DFT results

Formula, Case, Functional, Remark, Segregation energy relative to the most stable site in bulk Al (negative = favourable) [eV]
O migration along the Ti-terminated Al(111)/TiN(111) coincidence interface, "13:12 lattice match, 16.1° rotation, strains of -1.7% and -1.7% in TiN", r²SCAN, this method missed its lab check; an idealized interface, -0.44
grain boundary diffusion of Si along the Σ3(112)[1-10] symmetric tilt boundary of fcc Al, -, RPBE, the same calculation in r2SCAN missed its lab check, -0.16